rev-vdW-DF2 predicts that O atom transfer from adsorbed CH<sub>3</sub>CO to the Al-terminated NiAl(100) surface, leaving CH<sub>3</sub>C* (remark: not checked against measurements) has a surface reaction energy ΔE, each adsorbate in its own cell of -0.73 eV.

r²SCAN+rVV10//rev-vdW-DF2 gives the elementary step SiClCH3* → SiCH3* + Cl* at the Si/Ti-terminated (0001) surface of Ti5Si3 (remark: not checked against measurements; run without spin, with rev-vdW-DF2's change with spin added; the program warned about an electronic state) a surface reaction energy ΔE, each adsorbate in its own cell of -1.16 eV.

RPBE//r²SCAN+rVV10 predicts that the reaction O-H* + O-SiH2(NEt2)* → (O)2SiH2* + HNEt2 (later ligand exchange; following O-H* + SiH2(NEt2)2 → O-SiH2(NEt2)* + HNEt2; the grafted Si is bonded to one O of the surface) on α-cristobalite SiO2(101) with 4.9 single silanols per nm² (1.63 nm² cell) (remark: not checked against measurements) has a reaction energy ΔE with the products at infinite separation of -0.48 eV, an E<sub>adsorbed</sub> products − E<sub>reactants</sub>, before desorption of -0.05 eV and an energy of desorption of the volatile reaction product of -0.42 eV.

RPBE//r²SCAN+rVV10 gives the reaction C (second layer) + Si (top layer) → C (top layer) + Si (second layer) (direct exchange between the top two layers; the two bonded atoms swap places directly, with no adatom or vacancy to help) on clean Si(001)-(2×1) under +3.0% biaxial strain (surface cell area 2.51 nm²) (remark: not checked against measurements; a bare dimer is flat rather than buckled in some state; on this stretched face a flat dimer may be lower; the reference surface relaxed to a lower form; the surface rearranged as it relaxed) an energy change of the reaction of -0.46 eV.

optB88-vdW//rev-vdW-DF2 predicts that the Al–Cl bond cleavage AlCl* → Al* + Cl* on the Al/Ru-terminated (110) face of RuAl (remark: this method puts whole depositions too far uphill) has a surface reaction energy ΔE, each adsorbate in its own cell of 0.38 eV.

r²SCAN on r²SCAN+rVV10 geometries predicts that the reaction W-O + HBr → W-Br + H-O of one molecule with one W-O bond in amorphous WO3 (at one 1.76 Å bond picked for a low product, with the attacked W bonded to 5 O, and the leaving O to 2 W at an angle of 126° to the bond) (remark: the same calculation in r2SCAN+rVV10 missed its lab check on reaction energies; a learned potential made the glass; its cells are open ones, with large voids; the search is unsure in glasses with a metal; the molecule splits at another bond first) has an energy of the product minus that of the free molecule plus the empty glass of -1.04 eV.

rev-vdW-DF2 gives the surface reaction Ni(tmeda)Cl<sub>2</sub>(a) + Zn(a) → Ni(tmeda)Cl(a) + ZnCl(a) on a Ni(111) slab (tmeda: tetramethylethylenediamine) (remark: this method puts whole depositions too far uphill) a surface reaction energy ΔE, each adsorbate in its own cell of -0.89 eV.

RPBE//rev-vdW-DF2 gives the reaction CuO(iPr-amd)* → CuO* + iPr-amd* on Cu(111) (iPr-amd: N,N'-diisopropylacetamidinate) (remark: this method puts whole depositions too far uphill) a surface reaction energy ΔE, each adsorbate in its own cell of 0.79 eV.

rev-vdW-DF2 gives N<sub>2</sub>O* → N<sub>2</sub>* + O* on Ru(0001) at a TMM precoverage of 2.9 nm⁻² (1.02 nm² cell, tmm: trimethylenemethane) (remark: not checked against measurements) a surface reaction energy ΔE, each adsorbate in its own cell of -2.51 eV.

optB88-vdW//rev-vdW-DF2 gives the dissociation of adsorbed C<sub>2</sub>H<sub>6</sub> into adsorbed C<sub>2</sub>H<sub>5</sub> and H on Rh(100) (remark: not checked against measurements) a surface reaction energy ΔE, each adsorbate in its own cell of 0.02 eV.

optB88-vdW//rev-vdW-DF2 predicts that the reaction cyclo[CH2CH2CH2CHCH2CH2CHCH]* → cod* + H* on Al/Cu-terminated θ-CuAl2(101) (cod: 1,5-cyclooctadiene) (remark: not checked against measurements) has a surface reaction energy ΔE, each adsorbate in its own cell of 0.60 eV.

optB88-vdW//rev-vdW-DF2 gives Al(N(CH<sub>3</sub>)<sub>2</sub>)3Br* → Al(N(CH<sub>3</sub>)<sub>2</sub>)2Br* + N(CH<sub>3</sub>)<sub>2</sub>* on the Al-terminated D0₂₃ ZrAl<sub>3</sub>(110) surface (remark: this method puts whole depositions too far uphill) a surface reaction energy ΔE, each adsorbate in its own cell of -1.17 eV.

r²SCAN+rVV10//rev-vdW-DF2 gives the dissociation of adsorbed IrF<sub>5</sub> into adsorbed IrF<sub>4</sub> and F on Ir(100) (remark: this method puts whole depositions too far uphill) a surface reaction energy ΔE, each adsorbate in its own cell of -0.47 eV.

rev-vdW-DF2//r²SCAN+rVV10 predicts that the etch step *GaCl + *N + HF(g) + H2O(g) → *GaCl-F + *N-H + H2O(g), where F is shared with Ga and Ga (HF splitting its H-F bond over GaCl and N, with H2O as the proton's relay) on GaN(0001), with three Cl for every four top Ga atoms (at a site where one N atom starts bonded to Ga at 1.93, Ga at 1.94, Ga at 1.95, Ga at 1.98 Å, 1.05 nm² cell) (remark: not checked against measurements; other bonds change too; the polar slab has an unscreened field; the product isn't quite the equation's) has an E<sub>rxn</sub>, isolated reactants to isolated products of 0.66 eV, an energy of the adsorbed products relative to the separated reactants, before desorption of 0.04 eV and an energy to desorb the gaseous product of 0.61 eV.

optB88-vdW//rev-vdW-DF2 predicts that the reaction CH3CH(CH3)NH* → CH3CH(CH3)N* + H* on Co/Si-terminated CoSi2(110) (remark: not checked against measurements) has a surface reaction energy ΔE, each adsorbate in its own cell of 0.07 eV.

RPBE//r²SCAN+rVV10 predicts that the etch step (*Sb)2(*SbH)GaCl → the surface without it + GaCl(g) (GaCl leaving; once the site has reacted with 1 HCl) on clean (110) surface of GaSb (surface unit cell of 1.58 nm²) (remark: not checked against measurements) has an overall reaction energy to the desorbed products of 0.97 eV and an energy to desorb the gaseous product of 0.43 eV.